DFT results

Task: estimate the PBE0-D3(BJ) on r²SCAN+rVV10 geometries result for one He atom in non-crystalline Al3O3N (in the bottleneck ring (4 Al, 1 N, 3 O) of one supercell, centered 1.7 Å from the nearest atom of the undistorted network, nearest contact 1.87 Å (He–Al)) (remark: not checked against measurements; a learned potential made the glass).
Answer: activation energy for permeation, from the gas phase to the top of the easiest path through the glass 1.83 eV and activation energy for diffusion, from the most stable site to the top of the easiest path through the glass 1.51 eV

Task: estimate the rev-vdW-DF2 on r²SCAN+rVV10 geometries result for one Ar atom in SiO2 glass of ordinary density modelled by the bond-switching method (diffusion bottleneck of a single cell, in an Si7O7 ring, centered 2.33 Å from the closest atom of the guest-free glass, closest contact d(Ar–O) = 2.62 Å) (remark: the same calculation in r2SCAN+rVV10 missed its lab check on average over such films; the glass is a bond-switching model).
Answer: activation energy for permeation, from the gas phase to the top of the easiest path through the glass 1.04 eV and activation energy for diffusion, from the most stable site to the top of the easiest path through the glass 1.15 eV

Task: estimate the r²SCAN+rVV10 result for one NH3 molecule in organosilica glass (SiCOH) with equimolar CH3 and Si (model composition Si22C22O33H66) (remark: not checked against measurements; the glass is a bond-switching model; in some cells what the saddle joins is unconfirmed, or the barrier is only a lower bound for its path, or a lower path may be missing, or one of the path's saddles is unconfirmed, so the barrier may be too low, or the top is approximate, as no saddle converged, or the gas only turns or shifts at the saddle).
Answer: overall permeation barrier along the optimal minimum-energy path (MEP) through the glass, referenced to the isolated gas species (5-cell median) -0.03 eV, permeation activation energy EP including zero-point energy (highest point of the easiest path across the glass, gas-phase reference, 5-cell median) 0.04 eV, median diffusion activation energy ED (5 cells, maximum along the most favourable pathway through the glass, measured from the most stable site) 0.40 eV and diffusion barrier height ΔE‡ + ΔZPE (highest point of the easiest path through the glass minus the lowest site, median of 5 cells) 0.41 eV

Q: What does PBE0-D3(BJ) on r²SCAN+rVV10 geometries give for one He atom in amorphous organosilicate dielectric (SiCOH) averaging 0.33 methyl groups per silicon atom (simulated as Si30C10O55H30) (at the bottleneck of one cell, in a ring of 9 Si and 9 O atoms, centered 2.13 Å from the nearest atom of the unperturbed glass, shortest contact He–H 2.21 Å) (remark: not checked against measurements; the glass is a bond-switching model; the top is approximate, as no saddle converged)?
A: The activation energy for permeation, from the gas phase to the top of the easiest path through the glass is 0.06 eV and the activation energy for diffusion, from the most stable site to the top of the easiest path through the glass is 0.11 eV.

Task: estimate the r²SCAN+rVV10 result for one HF molecule in OSG (SiCOH) with a Si-CH2-Si to Si-O-Si ratio of 1:3 (Si32C16O48H32 cell) (at the bottleneck in one periodic cell, closest contact 1.99 Å between H of the gas and H of the glass, opening centred 2.26 Å from the nearest atom of the undisturbed structure) (remark: not checked against measurements; the glass is a bond-switching model).
Answer: activation energy for permeation, from the gas phase to the top of the easiest path through the glass -0.30 eV, activation energy for diffusion, from the most stable site to the top of the easiest path through the glass 0.35 eV and ΔZPE (permeation barrier) 0.04 eV

Task: estimate the r²SCAN+rVV10 result for one Kr atom in hydrogenated amorphous silicon carbon nitride (SiCN:H) with 21 at.% H (model composition Si46N32C26H28) (at the bottleneck window of one cell, a ring made up of 6 Si, 3 C and 3 N, centered 1.18 Å from the nearest atom of the guest-free glass, shortest contact r(Kr···H) = 2.02 Å) (remark: not checked against measurements; the glass is a bond-switching model).
Answer: activation energy for permeation, from the gas phase to the top of the easiest path through the glass 5.88 eV, activation energy for diffusion, from the most stable site to the top of the easiest path through the glass 6.03 eV and ΔZPE (permeation barrier) 0.03 eV

Task: estimate the rev-vdW-DF2 on r²SCAN+rVV10 geometries result for one Ne atom in amorphous SiO2 with one OH group to six Si (modelled as Si36O75H6) (remark: not checked against measurements; the glass is a bond-switching model; in some cells the top is approximate, as no saddle converged).
Answer: overall permeation barrier along the optimal minimum-energy path (MEP) through the glass, referenced to the isolated gas species (5-cell median) 0.48 eV and median diffusion activation energy ED (5 cells, maximum along the most favourable pathway through the glass, measured from the most stable site) 0.59 eV

Q: What does PBE0-D3(BJ) on r²SCAN+rVV10 geometries give for one He atom in hydrogenated amorphous silicon nitride (SiN:H) with 20% H (modelled as Si44N62H26) (at one cell's bottleneck, in a ring of 6 Si and 6 N atoms, centred 1.3 Å from the nearest atom of the undisturbed glass, closest contact He to H 1.67 Å) (remark: not checked against measurements; the glass is a bond-switching model)?
A: The activation energy for permeation, from the gas phase to the top of the easiest path through the glass is 1.08 eV and the activation energy for diffusion, from the most stable site to the top of the easiest path through the glass is 1.13 eV.

Task: estimate the rev-vdW-DF2 on r²SCAN+rVV10 geometries result for one H2 molecule in non-crystalline MgSiO3 (at one supercell's bottleneck, ringed by 2 Mg, 3 Si and 5 O atoms and centred 1.98 Å from the nearest atom of the empty host, with a closest H–O contact of 1.96 Å) (remark: not checked against measurements; a learned potential made the glass; bonds of the glass change).
Answer: activation energy for permeation, from the gas phase to the top of the easiest path through the glass 0.95 eV and activation energy for diffusion, from the most stable site to the top of the easiest path through the glass 0.97 eV

Q: What does r²SCAN+rVV10 give for one H2 molecule in non-crystalline GeS2 (at the migration bottleneck of one glass model, centred 2.71 Å from the nearest atom before gas insertion, tightest contact 2.71 Å from guest H to host S) (remark: not checked against measurements; a learned potential made the glass)?
A: The activation energy for permeation, from the gas phase to the top of the easiest path through the glass is 0.12 eV, the activation energy for diffusion, from the most stable site to the top of the easiest path through the glass is 0.23 eV and the ΔZPE (permeation barrier) is 0.09 eV.

Q: What does PBE0-D3(BJ) on r²SCAN+rVV10 geometries give for one N2 molecule in non-crystalline Al2SiO5 (at one supercell's bottleneck, ringed by 3 Al, 3 Si and 6 O atoms and centred 1.95 Å from the nearest atom of the empty host, with a closest N–O contact of 2.25 Å) (remark: not checked against measurements; a learned potential made the glass; bonds of the glass change; the top is approximate, as no saddle converged)?
A: The activation energy for permeation, from the gas phase to the top of the easiest path through the glass is 2.89 eV.

Task: estimate the r²SCAN+rVV10 result for one NO molecule in Si27C18O45H54 supercell representing low-k OSG (SiCOH) with 2 terminal methyls per 3 Si (remark: not checked against measurements; the glass is a bond-switching model; the search can miss sites where the gas takes an electron or reacts; in some cells one of the path's saddles is unconfirmed, so the barrier may be too low, or the top is approximate, as no saddle converged, or what the saddle joins is unconfirmed).
Answer: overall permeation barrier along the optimal minimum-energy path (MEP) through the glass, referenced to the isolated gas species (5-cell median) 0.05 eV and permeation activation energy EP including zero-point energy (highest point of the easiest path across the glass, gas-phase reference, 5-cell median) 0.08 eV

Q: What does PBE0-D3(BJ) on r²SCAN+rVV10 geometries give for one H2O molecule in non-crystalline SiOCN with 11 atom % H (represented by Si40O40N18C10H14) (at one cell's bottleneck, in a ring of 9 Si, 2 C, 2 N and 5 O atoms, centred 2.24 Å from the nearest atom of the undisturbed glass, closest contact O to H 2.26 Å) (remark: not checked against measurements; the glass is a bond-switching model; for the intact gas, which may also react with the glass)?
A: The activation energy for permeation, from the gas phase to the top of the easiest path through the glass is 0.10 eV and the activation energy for diffusion, from the most stable site to the top of the easiest path through the glass is 0.84 eV.

Task: estimate the PBE0-D3(BJ) on r²SCAN+rVV10 geometries result for one HCl molecule in hydrogenated amorphous silicon carbide (SiC:H) with 42% H (modelled as Si40C44H60) (at one cell's bottleneck, centred 1.55 Å from the nearest atom of the undisturbed glass, closest contact H to H 1.39 Å) (remark: not checked against measurements; the glass is a bond-switching model; for the intact gas, which may also react with the glass).
Answer: activation energy for permeation, from the gas phase to the top of the easiest path through the glass 1.20 eV and activation energy for diffusion, from the most stable site to the top of the easiest path through the glass 1.38 eV

Task: estimate the rev-vdW-DF2 on r²SCAN+rVV10 geometries result for one Cl2 molecule in non-crystalline Si4O5N2 (at one supercell's bottleneck, ringed by 8 Si, 2 N and 6 O atoms and centred 1.82 Å from the nearest atom of the empty host, with a closest Cl–O contact of 2.64 Å) (remark: not checked against measurements; a learned potential made the glass; for the intact gas, which may also react with the glass).
Answer: activation energy for permeation, from the gas phase to the top of the easiest path through the glass 1.95 eV and activation energy for diffusion, from the most stable site to the top of the easiest path through the glass 1.82 eV

Task: estimate the r²SCAN+rVV10 result for one He atom in non-crystalline Zr2Al2O7 (in the bottleneck ring (2 Al, 2 Zr, 4 O) of one supercell, centered 1.34 Å from the nearest atom of the undistorted network, nearest contact 1.83 Å (He–Al)) (remark: not checked against measurements; a learned potential made the glass; bonds of the glass change).
Answer: activation energy for permeation, from the gas phase to the top of the easiest path through the glass 1.88 eV, activation energy for diffusion, from the most stable site to the top of the easiest path through the glass 1.68 eV and ΔZPE (permeation barrier) 0.09 eV

Q: What does PBE0-D3(BJ) on r²SCAN+rVV10 geometries give for one CO molecule in amorphous SiBCN with 8% H (modelled as Si28B24N54C8H10) (remark: not checked against measurements; the glass is a bond-switching model; for the intact gas, which may also react with the glass; may be too low, as a cell with no path isn't counted)?
A: The overall permeation barrier along the optimal minimum-energy path (MEP) through the glass, referenced to the isolated gas species (4-cell median) is 0.88 eV.

Q: What does rev-vdW-DF2 on r²SCAN+rVV10 geometries give for one CO2 molecule in Si32P4O74 supercell representing PSG with Si/P = 8 (diffusion bottleneck of a single cell, in an Si12O12 ring, centered 2.03 Å from the closest atom of the guest-free glass, closest contact d(C–O) = 2.42 Å) (remark: not checked against measurements; the glass is a bond-switching model)?
A: The activation energy for permeation, from the gas phase to the top of the easiest path through the glass is 0.75 eV and the activation energy for diffusion, from the most stable site to the top of the easiest path through the glass is 1.15 eV.

Task: estimate the r²SCAN+rVV10 result for one CO2 molecule in amorphous Si28B6P4O75 (BPSG, 3 B : 2 P : 14 Si) (one cell's bottleneck, 4 Si/1 B/2 P/7 O ring, center 1.7 Å from nearest pristine-glass atom, min. contact 2.40 Å (C–O)) (remark: not checked against measurements; the glass is a bond-switching model).
Answer: activation energy for permeation, from the gas phase to the top of the easiest path through the glass 1.33 eV, activation energy for diffusion, from the most stable site to the top of the easiest path through the glass 1.79 eV and ΔZPE (permeation barrier) 0.05 eV

Task: estimate the r²SCAN on r²SCAN+rVV10 geometries result for one H2 molecule in non-crystalline Ta2O5 (remark: not checked against measurements; a learned potential made the glass; in some cells a lower path may be missing, or the top is approximate, as no saddle converged).
Answer: overall permeation barrier along the optimal minimum-energy path (MEP) through the glass, referenced to the isolated gas species (5-cell median) 1.17 eV and median diffusion activation energy ED (5 cells, maximum along the most favourable pathway through the glass, measured from the most stable site) 1.14 eV

Q: What does rev-vdW-DF2 on r²SCAN+rVV10 geometries give for one H2 molecule in non-crystalline AlN (diffusion bottleneck of a single cell, in an Al4N4 ring, centered 1.72 Å from the closest atom of the guest-free glass, closest contact d(H–N) = 1.65 Å) (remark: not checked against measurements; a learned potential made the glass; for the intact gas, which may also react with the glass)?
A: The activation energy for permeation, from the gas phase to the top of the easiest path through the glass is 2.90 eV and the activation energy for diffusion, from the most stable site to the top of the easiest path through the glass is 2.21 eV.

Q: What does PBE0-D3(BJ) on r²SCAN+rVV10 geometries give for one N2 molecule in non-crystalline Al2O3 (at the migration bottleneck of one glass model, centred 1.42 Å from the nearest atom before gas insertion, tightest contact 1.99 Å from guest N to host Al) (remark: not checked against measurements; a learned potential made the glass; bonds of the glass change; for the intact gas, which may also react with the glass; one of the path's saddles is unconfirmed, so the barrier may be too low; a lower path may be missing)?
A: The activation energy for permeation, from the gas phase to the top of the easiest path through the glass is 4.47 eV and the activation energy for diffusion, from the most stable site to the top of the easiest path through the glass is 2.98 eV.

Task: estimate the r²SCAN+rVV10 result for one HF molecule in hydrogenated amorphous silicon carbon nitride (SiCN:H) with 39 at.% H (model composition Si36N22C28H54) (remark: not checked against measurements; the glass is a bond-switching model; for the intact gas, which may also react with the glass; in some cells a lower path may be missing, or the barrier is only a lower bound for its path, or the top is approximate, as no saddle converged, or what the saddle joins is unconfirmed).
Answer: overall permeation barrier along the optimal minimum-energy path (MEP) through the glass, referenced to the isolated gas species (5-cell median) -0.19 eV, permeation activation energy EP including zero-point energy (highest point of the easiest path across the glass, gas-phase reference, 5-cell median) -0.16 eV, median diffusion activation energy ED (5 cells, maximum along the most favourable pathway through the glass, measured from the most stable site) 0.61 eV and diffusion barrier height ΔE‡ + ΔZPE (highest point of the easiest path through the glass minus the lowest site, median of 5 cells) 0.59 eV

Q: What does r²SCAN+rVV10 give for one H2 molecule in non-crystalline TiO2 (diffusion bottleneck of a single cell, in an Ti5O5 ring, centered 1.64 Å from the closest atom of the guest-free glass, closest contact d(H–O) = 1.85 Å) (remark: not checked against measurements; a learned potential made the glass; for the intact gas, which may also react with the glass; a lower path may be missing)?
A: The activation energy for permeation, from the gas phase to the top of the easiest path through the glass is 1.72 eV, the activation energy for diffusion, from the most stable site to the top of the easiest path through the glass is 1.71 eV and the ΔZPE (permeation barrier) is 0.20 eV.

Task: estimate the r²SCAN on r²SCAN+rVV10 geometries result for one He atom in non-crystalline InGaZnO4 (at one supercell's bottleneck, ringed by 3 Ga, 1 Zn and 4 O atoms and centred 1.67 Å from the nearest atom of the empty host, with a closest He–O contact of 2.05 Å) (remark: not checked against measurements; a learned potential made the glass).
Answer: activation energy for permeation, from the gas phase to the top of the easiest path through the glass 1.45 eV and activation energy for diffusion, from the most stable site to the top of the easiest path through the glass 0.97 eV

Q: What does r²SCAN on r²SCAN+rVV10 geometries give for one H2 molecule in amorphous HfSiO4 (at one cell's bottleneck, in a ring of 3 Hf, 2 Si and 5 O atoms, centred 2.06 Å from the nearest atom of the undisturbed glass, closest contact H to O 2.22 Å) (remark: not checked against measurements; a learned potential made the glass; the top is approximate, as no saddle converged)?
A: The activation energy for permeation, from the gas phase to the top of the easiest path through the glass is 0.67 eV and the activation energy for diffusion, from the most stable site to the top of the easiest path through the glass is 0.73 eV.

Task: estimate the r²SCAN on r²SCAN+rVV10 geometries result for one Kr atom in non-crystalline ZrO2 (remark: not checked against measurements; a learned potential made the glass; may be too low, as a cell with no path isn't counted; in some cells a lower path may be missing, or one of the path's saddles is unconfirmed, so the barrier may be too low).
Answer: overall permeation barrier along the optimal minimum-energy path (MEP) through the glass, referenced to the isolated gas species (4-cell median) 6.59 eV and median diffusion activation energy ED (4 cells, maximum along the most favourable pathway through the glass, measured from the most stable site) 4.15 eV

Q: What does rev-vdW-DF2 on r²SCAN+rVV10 geometries give for one N2 molecule in hydrogenated amorphous carbon (a-C:H) with 36% H (modelled as C96H54) (at one cell's bottleneck, in a ring of 26 C atoms, centred 1.4 Å from the nearest atom of the undisturbed glass, closest contact N to H 1.69 Å) (remark: not checked against measurements; the glass is a bond-switching model; for the intact gas, which may also react with the glass)?
A: The activation energy for permeation, from the gas phase to the top of the easiest path through the glass is 2.32 eV and the activation energy for diffusion, from the most stable site to the top of the easiest path through the glass is 2.60 eV.

Task: estimate the PBE0-D3(BJ) on r²SCAN+rVV10 geometries result for one Ar atom in SiCO glass without hydrogen (carbon content 9 at.%, represented by Si42C10O64) (diffusion bottleneck of a single cell, in an Si7O7 ring, centered 2.26 Å from the closest atom of the guest-free glass, closest contact d(Ar–O) = 2.60 Å) (remark: not checked against measurements; the glass is a bond-switching model).
Answer: activation energy for permeation, from the gas phase to the top of the easiest path through the glass 1.10 eV and activation energy for diffusion, from the most stable site to the top of the easiest path through the glass 1.35 eV

Q: What does PBE0-D3(BJ) on r²SCAN+rVV10 geometries give for one He atom in non-crystalline HfAl2O5 (at one supercell's bottleneck, ringed by 2 Al, 3 Hf and 5 O atoms and centred 1.63 Å from the nearest atom of the empty host, with a closest He–O contact of 1.99 Å) (remark: not checked against measurements; a learned potential made the glass)?
A: The activation energy for permeation, from the gas phase to the top of the easiest path through the glass is 1.57 eV and the activation energy for diffusion, from the most stable site to the top of the easiest path through the glass is 1.29 eV.

Task: estimate the r²SCAN on r²SCAN+rVV10 geometries result for one NH3 molecule in hydrogenated amorphous silicon, with 10% H (modelled as H12Si108) (at one cell's bottleneck, centred 1.01 Å from the nearest atom of the undisturbed glass, closest contact N to Si 1.89 Å) (remark: not checked against measurements; a learned potential made the glass; bonds of the glass change; for the intact gas, which may also react with the glass; the gas only turns or shifts at the saddle; the barrier is only a lower bound for its path; a lower path may be missing; the top is approximate, as no saddle converged).
Answer: activation energy for permeation, from the gas phase to the top of the easiest path through the glass 4.43 eV and activation energy for diffusion, from the most stable site to the top of the easiest path through the glass 5.33 eV

Q: What does rev-vdW-DF2 on r²SCAN+rVV10 geometries give for one HCl molecule in fluorinated silicate glass (SiOF) containing 7 at.% F (Si36F8O68 cell) (at the migration bottleneck of one glass model, centred 2.53 Å from the nearest atom before gas insertion, tightest contact 1.75 Å from guest H to host F) (remark: not checked against measurements; the glass is a bond-switching model)?
A: The activation energy for permeation, from the gas phase to the top of the easiest path through the glass is 0.43 eV and the activation energy for diffusion, from the most stable site to the top of the easiest path through the glass is 0.76 eV.